compound; symmetry; measured; functional; result
keatite SiO2; -; SiO2 (phase not stated): density = 2.65 g/cm³ (crystalline), cohesive energy = 1864.9 kJ/mol (298 K); DFT-r2SCAN; "ρ_calc 2.44 g/cm³; E_compound − E_competing phases 11 meV atom⁻¹; cohesive energy (E_coh) 6.46 eV atom⁻¹"
rhombohedral WGd6O12 (0001); R-3; -; HSE06, as a correction to r2SCAN+rVV10; "ionization energy (HSE06) 6.80 eV; EA (HSE06, most stable surface) 2.46 eV"